First-principles data

[r²SCAN] PbLaAlO4 in I4mm: energy of formation = -2.87 eV/atom
[vdW-DF-C09] AgAsCl4 in P-1, no. 2: energy of formation = -0.63 eV/atom
[SevenNet-l3i5 (machine-learned potential)] RuPtGeSi in Pm, no. 6: energy of formation = -0.53 eV/atom
[WC] Al2BiLaO6 in I-42m, no. 121 (remark: doubtful: it includes the strain energy of another functional's geometry): energy of formation = -2.95 eV/atom
[LDA] PbGe3 in P3m1, no. 156: energy of formation = 0.17 eV/atom
[MACE-MPA-0 (machine-learned potential)] Ni3CoZr4Si4 in Pm, no. 6: energy of formation = -0.90 eV/atom
[SevenNet-0 (machine-learned potential)] ordered Cd0.5Hg0.25Zn0.25Se in P3m1, no. 156: energy of formation = -0.53 eV/atom
[GGA-PBEsol] NiCoHfSi2 in P42/mmc, no. 131: energy of formation = -0.82 eV/atom
[GGA-PBE] ZrMoC2 in R-3m: energy of formation = -0.49 eV/atom
[GGA-PBE] Pb3ZnTe4 in R-3m: energy of formation = -0.32 eV/atom
[MS2] Cu4Co in R-3m, no. 166 (remark: doubtful: it includes the strain energy of another functional's geometry): energy of formation = 0.02 eV/atom
[GGA-PBE] ordered PbGe0.5Sn0.5 in R3m, no. 160: energy of formation = 0.21 eV/atom
[LDA] Sb3B5N8 in Pmm2, no. 25 (remark: doubtful: it includes the strain energy of another functional's geometry): energy of formation = -0.10 eV/atom
[PET-OMat-S (machine-learned potential)] AlGa2PSb2 in P3m1, no. 156: energy of formation = -0.18 eV/atom
[MACE-MPA-0 (machine-learned potential)] W4ZrC5 in P-6m2, no. 187: energy of formation = -0.12 eV/atom
[vdW-DF] InCu3 in P-3m1, no. 164: energy of formation = 0.25 eV/atom
[r²SCAN] TiSr2GeO6 in Fm-3m, no. 225: energy of formation = -2.98 eV/atom
[GGA-PBE] Ga12VY4 in Im-3m, no. 229: energy of formation = -0.52 eV/atom
[PET-OMat-S (machine-learned potential)] Ti4Co7Ge3Si3 in R3m: energy of formation = -0.62 eV/atom
[AM05+SOC] Laves phase Bi2Cs in Fd-3m, no. 227 (remark: doubtful: it includes the strain energy of another functional's geometry): energy of formation = -0.34 eV/atom
[GGA-PBE] AlRuBi2O6 in Pmm2, no. 25: energy of formation = -1.41 eV/atom
[PBE+U] FeMn3F8 in P-4, no. 81: energy of formation = -2.83 eV/atom
[GGA-PBEsol] PbSi2Ge3 in I-4m2, no. 119 (remark: doubtful: it includes the strain energy of another functional's geometry): energy of formation = 0.18 eV/atom
[rev-vdW-DF2] WMoTe4 in P-3m1: energy of formation = -0.15 eV/atom
[MACE-MPA-0 (machine-learned potential)] Ag5AsS4 in Cmc21, no. 36: energy of formation = -0.08 eV/atom
[GGA-PBEsol] AgLaSTe in P21/c, no. 14 (remark: doubtful: it includes the strain energy of another functional's geometry): energy of formation = -1.28 eV/atom
[r2SCAN+rVV10] SnInAu4 in C2, no. 5 (remark: doubtful: it includes the strain energy of another functional's geometry): energy of formation = -0.10 eV/atom
[r²SCAN] indium niobate in P-4m2, no. 115: energy of formation = -2.38 eV/atom
[PBE+D3(BJ)] W3NbS4Se4 in P3m1, no. 156: energy of formation = -0.81 eV/atom
[PBE+D3(BJ)] SnAlCu3Ag3 in Pm, no. 6 (remark: doubtful: it includes the strain energy of another functional's geometry): energy of formation = 0.00 eV/atom
[RPBE] Sc5YN6 in C2/m (remark: doubtful: it includes the strain energy of another functional's geometry): energy of formation = -1.89 eV/atom
[PBE+U] Fe2Ru2Cs2O7 in P-1, no. 2: energy of formation = -1.33 eV/atom